Within HSE06 ΔSCF, a Hf atom (bonded to 5 O at 2.05 to 2.23 Å and 1 Si at 2.75 Å; 2.0 Å from the defect's centre; 1.2 Å into the monoclinic HfO2 from the interface) at an O vacancy (charge -1; spin moment 1 μB; 0.5 Å into the monoclinic HfO2 from the interface) in a stack of layer of (001)-oriented m-HfO$_{2}$ with an amorphous SiO$_{2}$ underlayer (remark: atoms' shifts narrowly missed their lab check; one small model of the interface; the mean of any spin-split line; includes a move of the unpaired electrons, which photoemission may not show; the frozen core made Hf's shifts 21% too large in test molecules) is found to have a Hf 4f binding energy shift with respect to the same atom without the defect of -2.11 eV. Within HSE06 on r²SCAN geometries, an O atom (bonded to 2 In, 1 Ga and 1 Zn; to 1 In, 1 Ga and 1 Zn without the defect; 3.74 Å from the defect) at interstitial H (charge +1; as a hydroxyl; nearest metals In at 2.3 Å, Ga at 2.6 Å, In at 2.6 Å, In at 2.7 Å and Ga at 2.9 Å) in amorphous indium gallium zinc oxide with an atomic ratio of In:Ga:Zn = 2:2:1 (remark: such values missed their lab check; a learned potential made the glass) is found to have a C_Q(¹⁷O) of 2.95 MHz. (3-dimethylaminopropyl)dimethylindium adsorbed on hydroxylated β-Ga2O3(010), with 5.8 terminal OH and 5.8 bridging OH per nm² (coverage 0.73 per nm², intact) was studied in r²SCAN+rVV10 (remark: partly dissociated, with a bond stretched by over 18%; a bond of the surface opens), where its surface deformation energy equals 2.54 eV, its deformation energy of the adsorbate equals 2.97 eV, its adsorbate-slab interaction energy, excluding deformation energies equals -7.15 eV and its dispersion component of the adsorption energy from the nonlocal correlation functional equals -0.63 eV. Ta(110) under 1.5% of biaxial compression was studied in RPBE, where its electron work function equals 4.71 eV. electron-impact production of Br⁺ from gaseous AlBr with neutral Al and 2 free electrons in the final state was studied in r²SCAN-D4//ωB97X-D3(BJ) (remark: not checked against measurements), where its thermochemical threshold at 0 K equals 16.31 eV. F⁻-mediated Si–N bond scission in aqueous solution at a SiF-NH vertex of the Si$_{4}$(NH)$_{6}$ cage (silicon nitride cluster model, H on the other vertices) (associative attack at 1 molar etchant, with 3 more water molecules included explicitly) was studied in ωB97M-V/SMD//B3LYP-D4 (remark: this method missed its lab check; ωB97M-V's Si-N barriers are far below those from measured etch rates), where its gas-phase electronic contribution to the activation free energy at 25 °C equals -63.2 kJ mol⁻¹, its contribution of implicit solvation to the free energy of activation at 25 °C equals 43.5 kJ mol⁻¹, its ΔZPVE term in ΔG‡ (25 °C) equals 16.4 kJ mol⁻¹, its thermal enthalpy part of the Gibbs energy barrier at 25 °C equals -4.9 kJ mol⁻¹ and its −TΔS contribution to ΔG‡ at 25 °C equals 67.4 kJ mol⁻¹. electron-impact cracking of SiH$_{2}$(NH$_{2}$)$_{2}$ gas to SiH$_{2}$(NH$_{2}$)⁺ + NH$_{2}$ + 2e⁻ was studied in r²SCAN-D4//ωB97X-D3(BJ) (remark: not checked against measurements), where its thermochemical threshold at 0 K equals 11.10 eV. Within RPBE//rev-vdW-DF2, CF3CCHC(CF2)O adsorbed on Al-terminated θ-CuAl2(001) (remark: the same calculation in rev-vdW-DF2 missed its lab check) is found to have a formation energy ΔE$_{f}$ with respect to gaseous H$_{2}$O, CH$_{4}$, HF and H$_{2}$ of 9.51 eV. Within PBE0-D3(BJ), the gas-phase reaction HfCl3(NHEt) → HfCl3 + NHEt (remark: not checked against measurements) is found to have a BDE_298 of 411.6 kJ mol⁻¹ and a reaction entropy ΔS$_{r}$ (298 K, 1 bar) of 167 J/(mol K). the elementary step SiHBr* + * → SiBr* + H* on C54-TiSi$_{2}$(111) with Si termination was studied in r²SCAN+rVV10//rev-vdW-DF2 (remark: the same calculation in rev-vdW-DF2 missed its lab check), where its activation energy (E$_{a}$) relative to the adsorbed reactant state equals 0.64 eV. Within a collision-limit estimate on CCSD(T)//PBE0-D3(BJ), the gas-phase reaction TiBr3 → TiBr2 + Br (remark: not checked against measurements) is found to have a log10(k∞,max/s⁻¹) at 200 °C of -24.3, a log10(k∞,max/s⁻¹) at 300 °C of -17.1 and a log10(k∞,max/s⁻¹) at 400 °C of -12.1. Within r2SCAN, an O vacancy occupied by a single H atom in amorphous In-Ga-Zn-O (In:Ga:Zn = 1:4:1) (q = -1, H–Ga = 1.59 and 1.93 Å, nearest O at 2.46 Å from H) (remark: a learned potential made the glass; this method's wavenumbers just missed their lab check) is found to have a largest harmonic wavenumber of the hydrogen vibrations of 1856 1/cm and a Q$_{B}$(H) of -0.46 e. A C atom (bonded to 3 H and C) of intact adsorbed BuSH on bare Ir(111) (coverage 0.98 per nm²) was studied in r²SCAN ΔSCF on r²SCAN+rVV10 geometries (remark: not checked against measurements), where its core-level C 1s binding-energy shift (relative to C bonded to 3 H and C in gaseous BuSH, after adding the adsorbate-free surface's work function) equals -0.86 eV, its initial-state part of the C 1s shift (relative to C bonded to 3 H and C in gaseous BuSH, after adding the adsorbate-free surface's work function) equals 0.96 eV and its final-state (screening) part of the C 1s shift (relative to C bonded to 3 H and C in gaseous BuSH, after adding the adsorbate-free surface's work function) equals -1.82 eV. Within DD-PBE0, N on O's site in amorphous InGaZnO4 of low density (5.53 g/cm³) (remark: a learned potential made the glass; not checked against measurements, and a related check on crystals missed) is found to have a standard deviation among sites of the thermodynamic charge transition level (+1/-1) of 0.28 eV and a width (standard deviation) of the distribution over sites of VBM-referenced (+1/-1) transition levels of 0.32 eV. Within PBEsol on HSE06 geometries, interstitial gallium (Ga$_{\mathrm{i}}$) in GaP (q = 0, S = 1/2, approximate Cs symmetry) (remark: this charge is never the stable one; the state is in doubt) is found to have a sum of Ga atomic spin populations of 0.63 electrons and a sum of P atomic spin populations of 0.37 electrons. Within a mean-field microkinetic model on RPBE//rev-vdW-DF2 (worse than guessing on published processes), thermal MoSi$_{2}$ ALD on MoSi$_{2}$(112) (tetragonal, Si-terminated) with the precursor Mo((CH$_{3}$)$_{3}$CN)2(N(CH$_{3}$)$_{2}$)2 followed by the co-reactant SiH$_{3}$N(CH$_{3}$)$_{2}$ (doses: 10 Pa for 2 s then 100 Pa for 10 s, with 5 s purges) (remark: this model missed its lab check; growth from the precursor alone may be false; the model has no sink for the precursor's carbon, so any that stays limits growth; saturation is unsure, as dense layers rebuild the surface; no growth of MoSi2; that may be false, as this functional puts deposition too far uphill) is found to have a net per-cycle Mo growth at 100 °C of 0.00 atoms/nm², a net per-cycle Si growth at 100 °C of 0.00 atoms/nm², a net per-cycle Mo growth at 200 °C of 0.00 atoms/nm², a net per-cycle Si growth at 200 °C of 0.00 atoms/nm², a net per-cycle Mo growth at 300 °C of 0.00 atoms/nm² and a net per-cycle Si growth at 300 °C of 0.00 atoms/nm².